Calculated properties

When TaNbPdS6 (Cm) is calculated with TM (remark: doubtful: it includes the strain energy of another functional's geometry), the mixing enthalpy with respect to C2/m Ta₂PdS₆ and C2/m Nb₂PdS₆ is 0.071 meV/atom.